Computed values

formula; space group; system; method; remark; axial hyperfine parameter b of ⁹¹Zr (defined by A∥ = a + 2b) [MHz]
ordered Hf0.5Zr0.5O2; Pc, #7; aluminum–carbon defect pair (Al_Hf–C_O), polar orthorhombic phase, Hf and Zr in alternate (001) planes, charge 0, spin 1/2, on the O site with 2 Hf and 1 Zr at a mean 2.11 Å, about C1 symmetry, nucleus: Zr with 7 O at 2.09 to 2.26 Å, 3.15 Å from the atom with the most spin; r2SCAN on HSE06 geometries; "the isotropic part lacks core polarization; in a test radical the isotropic part was over 25% off the all-electron value"; -1.42
monoclinic zirconia; P2_1/c, #14; germanium–yttrium defect pair (Ge_Zr–Y_Zr), charge 0, spin 1/2, about C1 symmetry, nucleus: Zr with 7 O at 2.07 to 2.21 Å, 2.18 Å from the atom with the most spin; PBEsol on HSE06 geometries; "a lower, rearranged state exists; the isotropic part lacks core polarization"; 0.26
zircon (ZrSiO4); -; fluorine–vacancy defect pair (F_O–V_Zr), charge 0, spin 1/2, about C1 symmetry, nucleus: Zr with 8 O at 1.98 to 2.41 Å, 2.41 Å from the atom with the most spin; r2SCAN on HSE06 geometries; "this charge is never the stable one; the isotropic part lacks core polarization; in a test radical the isotropic part was over 25% off the all-electron value"; 0.38